Computed values

| Compound | Case | Functional | Shortest bond from adsorbate F to surface Ti [Å] |
|---|---|---|---|
| F<sub>2</sub> on clean TiN(100) | coverage 0.86 per nm², reacted: split into 2 × F (on Ti), 1 F-F bond opened | rev-vdW-DF2 | 1.81 |
| atomic F adsorbed on fluorinated anatase TiO2(101), with 5.2 terminal F and 5.2 bridging F per nm² | adsorbate loading of 0.86 per nm² | r2SCAN+rVV10 | 2.02 |